{"compound": "Pd3Se2", "space_group": "R32, no. 155", "method": "optB86b-vdW", "mean density of states in a window of roughly ±0.2 eV centred on EF [states/eV per atom]": 0.386}
{"compound": "Mg2Y6N", "space_group": "Fm-3m, no. 225", "method": "WC", "mean density of states in a window of roughly ±0.2 eV centred on EF [states/eV per atom]": 1.180}
{"compound": "Al4GaN4As", "space_group": "I-4m2, no. 119", "system": "+3% strain applied along the [001] axis", "method": "DFT-HSE06", "mean density of states in a window of roughly ±0.2 eV centred on EF [states/eV per atom]": 0.086}
{"compound": "Ag6InSn2", "space_group": "C2/m", "method": "DFT-PBEsol", "mean density of states in a window of roughly ±0.2 eV centred on EF [states/eV per atom]": 0.348}